Relaxed structures from a DFT study of the Si vacancy on Si-terminated C40 NbSi2(10-11)

They can include metastable forms and reference structures, such as a clean host or a free molecule. Learned potentials proposed many of the starting structures, and made any amorphous part.

A slab (Nb56Si135), relaxed in r2SCAN with the first 88 atoms held:
191
Lattice="9.5885 15.564 0 -9.5885 15.564 0 0 0 24" pbc="T T F"
Nb 1.199 2.395 6.5
Si -1.14 7.565 6.529
Si 3.654 7.565 6.529
Nb -5.993 10.177 6.5
Nb -1.198 10.177 6.5
Nb 3.596 10.177 6.5
Si -8.331 15.347 6.529
Si -3.537 15.347 6.529
Si 1.257 15.347 6.529
Si 6.051 15.347 6.529
Nb -3.596 17.959 6.5
Nb 1.199 17.959 6.5
Nb 5.993 17.959 6.5
Si -1.14 23.129 6.529
Si 3.654 23.129 6.529
Nb -1.198 25.741 6.5
Si 0 4.656 7.028
Si -7.191 12.438 7.028
Si -2.397 12.438 7.028
Si 2.397 12.438 7.028
Si 7.191 12.438 7.028
Si -4.794 20.22 7.028
Si 0 20.22 7.028
Si 4.794 20.22 7.028
Si -3.654 6.863 7.642
Si 1.14 6.863 7.642
Si -6.051 14.645 7.642
Si -1.257 14.645 7.642
Si 3.537 14.645 7.642
Si 8.331 14.645 7.642
Si -3.654 22.427 7.642
Si 1.14 22.427 7.642
Si -3.654 9.421 7.699
Si 1.14 9.421 7.699
Si -6.052 17.203 7.699
Si -1.257 17.203 7.699
Si 3.537 17.203 7.699
Si 8.331 17.203 7.699
Si -3.654 24.985 7.699
Si 1.14 24.985 7.699
Si -4.794 11.627 8.313
Si 0 11.627 8.313
Si 4.794 11.627 8.313
Si -7.191 19.409 8.313
Si -2.397 19.409 8.313
Si 2.397 19.409 8.313
Si 7.191 19.409 8.313
Si 0 27.191 8.313
Nb -1.198 6.106 8.841
Nb 3.596 6.106 8.841
Si -1.14 8.718 8.812
Si 3.654 8.718 8.812
Nb -8.39 13.888 8.841
Nb -3.596 13.888 8.841
Nb 1.199 13.888 8.841
Nb 5.993 13.888 8.841
Si -8.331 16.5 8.812
Si -3.537 16.5 8.812
Si 1.257 16.5 8.812
Si 6.052 16.5 8.812
Nb -1.198 21.67 8.841
Nb 3.596 21.67 8.841
Si -1.14 24.282 8.812
Si 3.654 24.282 8.812
Nb 0 3.143 9.426
Nb -2.397 10.925 9.426
Nb 2.397 10.925 9.426
Nb -4.794 18.707 9.426
Nb 0 18.707 9.426
Nb 4.794 18.707 9.426
Nb -2.397 26.489 9.426
Nb 2.397 26.489 9.426
Si 1.257 5.35 10.04
Nb -3.596 7.962 10.012
Nb 1.199 7.962 10.012
Si -5.934 13.132 10.04
Si -1.14 13.132 10.04
Si 3.654 13.132 10.04
Nb -5.993 15.744 10.012
Nb -1.198 15.744 10.012
Nb 3.596 15.744 10.012
Nb 8.39 15.744 10.012
Si -3.537 20.914 10.04
Si 1.257 20.914 10.04
Si 6.052 20.914 10.04
Nb -3.596 23.526 10.012
Nb 1.199 23.526 10.012
Si -1.14 28.696 10.04
Si -4.8 10.242 10.524
Si 0.01 10.232 10.495
Si 4.793 10.227 10.501
Si -7.195 18.008 10.507
Si -2.394 18.013 10.513
Si 2.376 18.03 10.543
Si 7.189 18.012 10.508
Si -0.003 25.782 10.529
Si 1.171 12.445 11.144
Si 5.934 12.442 11.142
Si -1.246 4.638 11.156
Si -1.24 7.164 11.233
Si 3.526 7.179 11.232
Si -3.658 12.439 11.159
Si -8.467 14.955 11.24
Si -3.645 14.974 11.248
Si 1.114 14.97 11.223
Si 5.936 14.973 11.235
Si -6.035 20.213 11.156
Si -1.248 20.216 11.163
Si 3.559 20.226 11.15
Si -1.27 22.763 11.243
Si 3.544 22.785 11.24
Si 1.129 27.973 11.167
Si -2.369 9.376 11.803
Si 2.379 9.404 11.839
Si -4.815 17.191 11.844
Si 4.776 17.186 11.849
Si -2.418 24.962 11.85
Si -0.029 1.622 11.854
Si -0.013 17.232 11.861
Si 2.357 25.018 11.882
Si 1.241 22.096 12.246
Nb 1.231 3.857 12.324
Nb -1.133 11.643 12.313
Nb 3.625 11.646 12.31
Si -5.958 14.295 12.342
Nb -3.563 19.422 12.32
Nb 6.019 19.429 12.322
Nb -1.234 27.229 12.26
Si -3.57 6.502 12.415
Si 1.229 6.492 12.422
Nb -5.976 11.669 12.373
Si -1.184 14.285 12.416
Si 3.641 14.266 12.397
Si 8.412 14.276 12.434
Nb 1.246 19.488 12.444
Si -3.578 22.061 12.415
Nb -0.006 8.767 12.938
Nb 4.748 8.752 12.939
Nb -7.216 16.539 12.941
Nb 2.392 16.49 12.909
Nb -4.805 8.779 12.958
Nb 7.161 16.547 12.963
Nb -2.414 16.558 12.981
Nb -0.043 24.32 13.022
Si -3.381 10.938 13.349
Si 1.269 10.992 13.412
Si 6.043 10.962 13.405
Si 3.64 18.746 13.438
Si -5.933 18.753 13.43
Si -1.147 3.192 13.451
Nb -1.179 5.735 13.501
Nb -3.595 13.498 13.536
Nb 1.223 13.539 13.488
Nb 6.017 13.521 13.501
Si -1.146 18.8 13.51
Nb -5.976 21.31 13.507
Nb -1.208 21.341 13.492
Nb 3.641 21.32 13.494
Si 1.104 26.54 13.492
Nb 1.217 29.07 13.504
Si -2.367 7.999 13.994
Si 2.409 23.589 13.982
Si -0.009 0.226 14.051
Si 2.383 8.007 14.054
Si 4.782 15.749 14.071
Si -4.816 15.779 14.065
Si 0.006 15.799 14.05
Si -2.459 23.567 14.068
Si 1.187 21.459 14.545
Si -1.149 12.993 14.645
Si 3.631 12.985 14.636
Si 1.238 5.186 14.653
Si -1.15 10.443 14.741
Si 3.594 10.437 14.748
Si -5.999 13.321 14.686
Si 1.213 18.004 14.706
Si -3.566 20.747 14.664
Si 6.046 20.729 14.667
Si -1.352 26.06 14.683
Si -1.13 28.477 14.675
Si 1.154 2.625 14.755
Si -3.684 18.236 14.777
Si 5.956 18.224 14.787
Si -5.105 11.088 14.906
Si 1.209 9.64 15.411
Si 3.55 17.346 15.386
Si -6.034 17.382 15.423
Si 8.395 17.375 15.445
Si -3.66 25.166 15.416
Si -3.328 9.591 15.524
Si -1.208 17.375 15.457

A slab (Nb56Si135), relaxed in r2SCAN with the first 88 atoms held:
191
Lattice="9.5885 15.564 0 -9.5885 15.564 0 0 0 24" pbc="T T F"
Nb 1.199 2.395 6.5
Si -1.14 7.565 6.529
Si 3.654 7.565 6.529
Nb -5.993 10.177 6.5
Nb -1.198 10.177 6.5
Nb 3.596 10.177 6.5
Si -8.331 15.347 6.529
Si -3.537 15.347 6.529
Si 1.257 15.347 6.529
Si 6.051 15.347 6.529
Nb -3.596 17.959 6.5
Nb 1.199 17.959 6.5
Nb 5.993 17.959 6.5
Si -1.14 23.129 6.529
Si 3.654 23.129 6.529
Nb -1.198 25.741 6.5
Si 0 4.656 7.028
Si -7.191 12.438 7.028
Si -2.397 12.438 7.028
Si 2.397 12.438 7.028
Si 7.191 12.438 7.028
Si -4.794 20.22 7.028
Si 0 20.22 7.028
Si 4.794 20.22 7.028
Si -3.654 6.863 7.642
Si 1.14 6.863 7.642
Si -6.051 14.645 7.642
Si -1.257 14.645 7.642
Si 3.537 14.645 7.642
Si 8.331 14.645 7.642
Si -3.654 22.427 7.642
Si 1.14 22.427 7.642
Si -3.654 9.421 7.699
Si 1.14 9.421 7.699
Si -6.052 17.203 7.699
Si -1.257 17.203 7.699
Si 3.537 17.203 7.699
Si 8.331 17.203 7.699
Si -3.654 24.985 7.699
Si 1.14 24.985 7.699
Si -4.794 11.627 8.313
Si 0 11.627 8.313
Si 4.794 11.627 8.313
Si -7.191 19.409 8.313
Si -2.397 19.409 8.313
Si 2.397 19.409 8.313
Si 7.191 19.409 8.313
Si 0 27.191 8.313
Nb -1.198 6.106 8.841
Nb 3.596 6.106 8.841
Si -1.14 8.718 8.812
Si 3.654 8.718 8.812
Nb -8.39 13.888 8.841
Nb -3.596 13.888 8.841
Nb 1.199 13.888 8.841
Nb 5.993 13.888 8.841
Si -8.331 16.5 8.812
Si -3.537 16.5 8.812
Si 1.257 16.5 8.812
Si 6.052 16.5 8.812
Nb -1.198 21.67 8.841
Nb 3.596 21.67 8.841
Si -1.14 24.282 8.812
Si 3.654 24.282 8.812
Nb 0 3.143 9.426
Nb -2.397 10.925 9.426
Nb 2.397 10.925 9.426
Nb -4.794 18.707 9.426
Nb 0 18.707 9.426
Nb 4.794 18.707 9.426
Nb -2.397 26.489 9.426
Nb 2.397 26.489 9.426
Si 1.257 5.35 10.04
Nb -3.596 7.962 10.012
Nb 1.199 7.962 10.012
Si -5.934 13.132 10.04
Si -1.14 13.132 10.04
Si 3.654 13.132 10.04
Nb -5.993 15.744 10.012
Nb -1.198 15.744 10.012
Nb 3.596 15.744 10.012
Nb 8.39 15.744 10.012
Si -3.537 20.914 10.04
Si 1.257 20.914 10.04
Si 6.052 20.914 10.04
Nb -3.596 23.526 10.012
Nb 1.199 23.526 10.012
Si -1.14 28.696 10.04
Si -0.001 10.229 10.507
Si 4.791 10.226 10.512
Si -4.817 10.251 10.545
Si -7.188 18.004 10.533
Si -2.42 18.034 10.546
Si 2.399 18.015 10.505
Si 7.187 18.01 10.503
Si 0.004 25.798 10.512
Si -1.259 4.66 11.142
Si 3.55 20.216 11.15
Si -1.259 7.191 11.235
Si 3.512 7.177 11.241
Si -3.625 12.433 11.155
Si 1.155 12.426 11.153
Si 5.952 12.434 11.158
Si -8.454 14.989 11.248
Si -3.657 14.979 11.207
Si 1.154 14.964 11.234
Si 5.92 14.965 11.228
Si -6.056 20.192 11.175
Si -1.243 20.213 11.169
Si 3.513 22.748 11.223
Si -1.238 22.764 11.237
Si 1.147 28.003 11.166
Si 0.006 17.186 11.835
Si 4.764 17.189 11.848
Si -2.42 24.976 11.847
Si -0.011 1.619 11.852
Si -2.419 9.4 11.856
Si 2.372 9.403 11.855
Si -4.818 17.231 11.874
Si 2.39 25.02 11.863
Si -5.933 14.307 12.204
Nb 1.16 3.886 12.26
Nb -1.175 11.638 12.323
Nb 3.63 11.641 12.325
Nb 1.233 19.43 12.316
Nb 6.015 19.426 12.316
Si -3.546 22.095 12.274
Nb -1.168 27.206 12.322
Si -3.553 6.48 12.398
Si 1.215 6.496 12.432
Si -1.13 14.246 12.395
Si 3.625 14.282 12.421
Si 8.42 14.283 12.41
Si 1.225 22.069 12.412
Nb -5.948 11.712 12.455
Nb -3.574 19.457 12.456
Nb -4.799 8.703 12.91
Nb -2.37 16.477 12.871
Nb 7.149 16.534 12.929
Nb -0.034 8.763 12.962
Nb 4.769 8.753 12.964
Nb -7.215 16.532 13.048
Nb 2.374 16.558 12.958
Nb -0.013 24.344 12.976
Si -1.149 3.181 13.405
Si -3.563 10.976 13.448
Si 1.249 10.966 13.442
Si 6.051 10.977 13.431
Si -1.145 18.73 13.443
Si 3.643 18.772 13.437
Nb -1.176 5.737 13.499
Nb 1.232 13.509 13.504
Nb 6.013 13.537 13.505
Nb -3.538 13.563 13.478
Si -6.076 18.775 13.515
Nb -5.989 21.31 13.5
Nb -1.168 21.317 13.512
Nb 3.615 21.318 13.491
Si 1.257 26.594 13.521
Nb 1.195 29.141 13.491
Si 0.028 15.742 14.03
Si -0.072 0.229 14.073
Si -2.411 7.963 14.072
Si 2.369 8.005 14.064
Si 4.786 15.801 14.054
Si -4.66 15.967 14.069
Si -2.391 23.612 14.076
Si 2.4 23.577 14.05
Si -5.997 13.934 14.528
Si 6.024 20.77 14.633
Si -3.591 21.315 14.553
Si 1.065 2.721 14.683
Si 1.255 5.14 14.673
Si -5.974 10.207 14.705
Si -1.145 12.966 14.657
Si 3.65 12.974 14.655
Si 5.971 18.192 14.738
Si 1.249 20.752 14.659
Si -1.162 28.547 14.659
Si -1.225 10.448 14.794
Si 3.542 10.415 14.758
Si -3.389 17.974 14.813
Si 1.166 18.235 14.768
Si -1.276 26.034 14.783
Si -3.641 9.565 15.384
Si 1.195 9.6 15.448
Si -1.126 17.299 15.404
Si 3.604 17.402 15.435
Si 8.315 17.393 15.412
Si -3.629 25.201 15.44
Si 1.185 25.15 15.458

A slab (Nb56Si135), relaxed in r2SCAN with the first 88 atoms held:
191
Lattice="9.5885 15.564 0 -9.5885 15.564 0 0 0 24" pbc="T T F"
Nb 1.199 2.395 6.5
Si -1.14 7.565 6.529
Si 3.654 7.565 6.529
Nb -5.993 10.177 6.5
Nb -1.198 10.177 6.5
Nb 3.596 10.177 6.5
Si -8.331 15.347 6.529
Si -3.537 15.347 6.529
Si 1.257 15.347 6.529
Si 6.051 15.347 6.529
Nb -3.596 17.959 6.5
Nb 1.199 17.959 6.5
Nb 5.993 17.959 6.5
Si -1.14 23.129 6.529
Si 3.654 23.129 6.529
Nb -1.198 25.741 6.5
Si 0 4.656 7.028
Si -7.191 12.438 7.028
Si -2.397 12.438 7.028
Si 2.397 12.438 7.028
Si 7.191 12.438 7.028
Si -4.794 20.22 7.028
Si 0 20.22 7.028
Si 4.794 20.22 7.028
Si -3.654 6.863 7.642
Si 1.14 6.863 7.642
Si -6.051 14.645 7.642
Si -1.257 14.645 7.642
Si 3.537 14.645 7.642
Si 8.331 14.645 7.642
Si -3.654 22.427 7.642
Si 1.14 22.427 7.642
Si -3.654 9.421 7.699
Si 1.14 9.421 7.699
Si -6.052 17.203 7.699
Si -1.257 17.203 7.699
Si 3.537 17.203 7.699
Si 8.331 17.203 7.699
Si -3.654 24.985 7.699
Si 1.14 24.985 7.699
Si -4.794 11.627 8.313
Si 0 11.627 8.313
Si 4.794 11.627 8.313
Si -7.191 19.409 8.313
Si -2.397 19.409 8.313
Si 2.397 19.409 8.313
Si 7.191 19.409 8.313
Si 0 27.191 8.313
Nb -1.198 6.106 8.841
Nb 3.596 6.106 8.841
Si -1.14 8.718 8.812
Si 3.654 8.718 8.812
Nb -8.39 13.888 8.841
Nb -3.596 13.888 8.841
Nb 1.199 13.888 8.841
Nb 5.993 13.888 8.841
Si -8.331 16.5 8.812
Si -3.537 16.5 8.812
Si 1.257 16.5 8.812
Si 6.052 16.5 8.812
Nb -1.198 21.67 8.841
Nb 3.596 21.67 8.841
Si -1.14 24.282 8.812
Si 3.654 24.282 8.812
Nb 0 3.143 9.426
Nb -2.397 10.925 9.426
Nb 2.397 10.925 9.426
Nb -4.794 18.707 9.426
Nb 0 18.707 9.426
Nb 4.794 18.707 9.426
Nb -2.397 26.489 9.426
Nb 2.397 26.489 9.426
Si 1.257 5.35 10.04
Nb -3.596 7.962 10.012
Nb 1.199 7.962 10.012
Si -5.934 13.132 10.04
Si -1.14 13.132 10.04
Si 3.654 13.132 10.04
Nb -5.993 15.744 10.012
Nb -1.198 15.744 10.012
Nb 3.596 15.744 10.012
Nb 8.39 15.744 10.012
Si -3.537 20.914 10.04
Si 1.257 20.914 10.04
Si 6.052 20.914 10.04
Nb -3.596 23.526 10.012
Nb 1.199 23.526 10.012
Si -1.14 28.696 10.04
Si -4.796 10.233 10.509
Si -0.002 10.23 10.507
Si 4.791 10.227 10.511
Si -7.195 18.013 10.507
Si -2.412 18.025 10.542
Si 2.391 18.016 10.505
Si 7.19 18.013 10.506
Si -0.001 25.795 10.506
Si 1.155 12.434 11.15
Si -1.245 4.654 11.158
Si -1.267 7.188 11.236
Si 3.522 7.191 11.232
Si -3.639 12.442 11.158
Si 5.947 12.433 11.155
Si -8.469 14.963 11.226
Si -3.651 14.976 11.243
Si 1.135 14.97 11.228
Si 5.93 14.969 11.235
Si -6.045 20.211 11.155
Si -1.24 20.213 11.169
Si 3.551 20.221 11.153
Si -1.241 22.761 11.223
Si 3.533 22.752 11.236
Si 1.154 27.999 11.155
Si 4.778 17.19 11.839
Si -2.426 24.979 11.841
Si 2.375 24.976 11.85
Si -0.04 1.631 11.851
Si -2.425 9.409 11.853
Si 2.377 9.404 11.855
Si -4.789 17.206 11.908
Si -0.038 17.196 11.871
Si -3.536 22.112 12.236
Nb 1.225 3.854 12.334
Nb -1.169 11.649 12.317
Nb 3.626 11.64 12.319
Nb -5.963 11.654 12.324
Nb 1.228 19.424 12.334
Nb 6.019 19.433 12.31
Nb -1.17 27.207 12.322
Si -3.569 6.504 12.418
Si 1.222 6.501 12.409
Si -5.962 14.29 12.404
Si -1.16 14.288 12.422
Si 3.631 14.276 12.412
Si 8.405 14.283 12.405
Nb -3.571 19.496 12.375
Si 1.23 22.062 12.417
Nb -7.247 16.527 12.928
Nb 2.394 16.54 12.921
Nb -0.026 24.328 12.943
Nb 4.765 8.743 12.984
Nb -4.825 8.767 12.955
Nb -0.031 8.765 12.953
Nb -2.395 16.514 12.97
Nb 7.158 16.553 12.956
Si -1.16 3.213 13.44
Si -3.545 10.989 13.428
Si 1.249 10.978 13.429
Si 6.041 10.985 13.434
Si 3.651 18.767 13.396
Si 1.251 26.546 13.432
Nb -1.186 5.758 13.504
Nb -3.57 13.539 13.516
Nb 1.232 13.525 13.496
Nb 6.013 13.531 13.505
Si -5.942 18.746 13.452
Si -1.211 18.744 13.53
Nb -5.966 21.321 13.487
Nb -1.179 21.322 13.493
Nb 3.615 21.316 13.508
Nb 1.21 29.099 13.501
Si -0.033 0.224 14.04
Si 0.062 15.79 14.04
Si -2.414 8.014 14.064
Si 2.361 8.001 14.072
Si -4.902 15.76 14.098
Si 4.783 15.784 14.059
Si -2.375 23.644 14.073
Si 2.381 23.574 14.059
Si -3.582 21.406 14.504
Si 1.227 5.207 14.632
Si -5.958 12.994 14.649
Si 1.245 20.731 14.646
Si -1.162 28.567 14.647
Si 1.123 2.555 14.738
Si -1.142 12.969 14.655
Si 3.643 12.973 14.655
Si 1.112 18.151 14.748
Si 6.036 20.756 14.657
Si -6.033 10.44 14.77
Si -1.245 10.438 14.762
Si 3.526 10.434 14.766
Si 5.923 18.232 14.772
Si -1.206 26.013 14.78
Si -3.616 9.62 15.421
Si 1.175 9.612 15.429
Si -6.208 17.353 15.377
Si 3.539 17.393 15.365
Si 8.363 17.382 15.41
Si -3.609 25.23 15.444
Si 1.188 25.178 15.429
Si -1.119 17.294 15.456

A slab (Nb56Si135), relaxed in r2SCAN with the first 88 atoms held:
191
Lattice="9.5885 15.564 0 -9.5885 15.564 0 0 0 24" pbc="T T F"
Nb 1.199 2.395 6.5
Si -1.14 7.565 6.529
Si 3.654 7.565 6.529
Nb -5.993 10.177 6.5
Nb -1.198 10.177 6.5
Nb 3.596 10.177 6.5
Si -8.331 15.347 6.529
Si -3.537 15.347 6.529
Si 1.257 15.347 6.529
Si 6.051 15.347 6.529
Nb -3.596 17.959 6.5
Nb 1.199 17.959 6.5
Nb 5.993 17.959 6.5
Si -1.14 23.129 6.529
Si 3.654 23.129 6.529
Nb -1.198 25.741 6.5
Si 0 4.656 7.028
Si -7.191 12.438 7.028
Si -2.397 12.438 7.028
Si 2.397 12.438 7.028
Si 7.191 12.438 7.028
Si -4.794 20.22 7.028
Si 0 20.22 7.028
Si 4.794 20.22 7.028
Si -3.654 6.863 7.642
Si 1.14 6.863 7.642
Si -6.051 14.645 7.642
Si -1.257 14.645 7.642
Si 3.537 14.645 7.642
Si 8.331 14.645 7.642
Si -3.654 22.427 7.642
Si 1.14 22.427 7.642
Si -3.654 9.421 7.699
Si 1.14 9.421 7.699
Si -6.052 17.203 7.699
Si -1.257 17.203 7.699
Si 3.537 17.203 7.699
Si 8.331 17.203 7.699
Si -3.654 24.985 7.699
Si 1.14 24.985 7.699
Si -4.794 11.627 8.313
Si 0 11.627 8.313
Si 4.794 11.627 8.313
Si -7.191 19.409 8.313
Si -2.397 19.409 8.313
Si 2.397 19.409 8.313
Si 7.191 19.409 8.313
Si 0 27.191 8.313
Nb -1.198 6.106 8.841
Nb 3.596 6.106 8.841
Si -1.14 8.718 8.812
Si 3.654 8.718 8.812
Nb -8.39 13.888 8.841
Nb -3.596 13.888 8.841
Nb 1.199 13.888 8.841
Nb 5.993 13.888 8.841
Si -8.331 16.5 8.812
Si -3.537 16.5 8.812
Si 1.257 16.5 8.812
Si 6.052 16.5 8.812
Nb -1.198 21.67 8.841
Nb 3.596 21.67 8.841
Si -1.14 24.282 8.812
Si 3.654 24.282 8.812
Nb 0 3.143 9.426
Nb -2.397 10.925 9.426
Nb 2.397 10.925 9.426
Nb -4.794 18.707 9.426
Nb 0 18.707 9.426
Nb 4.794 18.707 9.426
Nb -2.397 26.489 9.426
Nb 2.397 26.489 9.426
Si 1.257 5.35 10.04
Nb -3.596 7.962 10.012
Nb 1.199 7.962 10.012
Si -5.934 13.132 10.04
Si -1.14 13.132 10.04
Si 3.654 13.132 10.04
Nb -5.993 15.744 10.012
Nb -1.198 15.744 10.012
Nb 3.596 15.744 10.012
Nb 8.39 15.744 10.012
Si -3.537 20.914 10.04
Si 1.257 20.914 10.04
Si 6.052 20.914 10.04
Nb -3.596 23.526 10.012
Nb 1.199 23.526 10.012
Si -1.14 28.696 10.04
Si -4.796 10.238 10.512
Si 0.003 10.233 10.503
Si 4.789 10.229 10.505
Si -7.195 18.008 10.508
Si -2.399 18.013 10.508
Si 2.396 18.015 10.509
Si 7.189 18.01 10.507
Si 0.002 25.785 10.529
Si 5.932 12.445 11.145
Si -1.242 4.648 11.153
Si -1.253 7.182 11.235
Si 3.527 7.182 11.23
Si -3.647 12.434 11.16
Si 1.154 12.438 11.152
Si -8.459 14.952 11.246
Si -3.66 14.965 11.239
Si 1.135 14.973 11.235
Si 5.929 14.973 11.234
Si -6.038 20.215 11.155
Si -1.243 20.221 11.159
Si 3.552 20.219 11.158
Si 3.517 22.753 11.236
Si 1.139 27.973 11.175
Si -1.252 22.76 11.253
Si -2.396 9.407 11.831
Si 2.371 9.41 11.849
Si -2.419 24.961 11.849
Si -0.026 1.619 11.853
Si -4.822 17.188 11.854
Si -0.028 17.192 11.852
Si 4.766 17.189 11.856
Si 2.358 25.006 11.852
Nb 1.23 3.86 12.32
Nb -5.963 11.647 12.343
Nb -1.158 11.653 12.314
Nb 3.618 11.652 12.317
Nb -3.565 19.427 12.322
Nb 1.228 19.428 12.323
Nb 6.022 19.426 12.319
Nb -1.232 27.232 12.262
Si -3.551 6.485 12.405
Si 1.229 6.5 12.419
Si -5.965 14.284 12.406
Si -1.173 14.286 12.42
Si 3.623 14.29 12.412
Si 8.412 14.275 12.431
Si -3.561 22.064 12.418
Si 1.23 22.071 12.445
Nb -4.783 8.746 12.908
Nb 4.754 8.749 12.939
Nb -0.02 8.774 12.953
Nb -7.218 16.546 12.955
Nb -2.428 16.543 12.958
Nb 2.368 16.548 12.961
Nb 7.163 16.539 12.959
Nb -0.039 24.344 13.003
Si -1.149 3.196 13.427
Si -3.529 10.963 13.42
Si 1.251 10.996 13.431
Si 6.041 10.966 13.398
Si -5.941 18.765 13.432
Si -1.147 18.766 13.429
Si 3.642 18.775 13.43
Nb -1.17 5.741 13.503
Nb -3.575 13.523 13.516
Nb 1.216 13.54 13.499
Nb 6.007 13.531 13.5
Nb -5.973 21.317 13.504
Nb -1.177 21.315 13.517
Nb 3.626 21.331 13.501
Si 1.136 26.55 13.512
Nb 1.218 29.068 13.519
Si -2.382 7.993 14.023
Si 2.472 23.7 13.999
Si -0.013 0.217 14.059
Si 2.386 8.02 14.055
Si -4.811 15.785 14.068
Si -0.016 15.795 14.059
Si 4.78 15.789 14.061
Si -2.424 23.567 14.071
Si 3.626 12.991 14.64
Si 1.244 5.193 14.654
Si -1.233 10.446 14.748
Si 3.577 10.42 14.743
Si -5.967 12.995 14.655
Si -1.147 12.978 14.653
Si -3.559 20.762 14.654
Si 1.26 20.783 14.663
Si 6.044 20.763 14.654
Si -1.363 26.076 14.682
Si -1.141 28.495 14.671
Si 1.154 2.645 14.767
Si -5.786 10.37 14.803
Si -3.641 18.221 14.769
Si 1.149 18.23 14.768
Si 5.946 18.225 14.77
Si -3.513 9.569 15.43
Si 1.195 9.63 15.423
Si -6.014 17.396 15.424
Si -1.219 17.397 15.421
Si 3.574 17.399 15.414
Si 8.371 17.389 15.414
Si -3.665 25.161 15.403
